Calculated properties

Within a mean-field microkinetic model on optB88-vdW//rev-vdW-DF2 (worse than guessing on published processes), thermal ALD of Rh on Rh(111) from RhCp(CO)2, then N2O (doses: 10 Pa for 2 s then 100 Pa for 10 s, with 5 s purges) (remark: this model missed its lab check; the model has no sink for the precursor's carbon, so any that stays limits growth; self-limited growth) is found to have a net Rh growth per cycle (300 °C) of 6.9 atoms/nm² and a net Rh growth per cycle (400 °C) of 4.8 atoms/nm².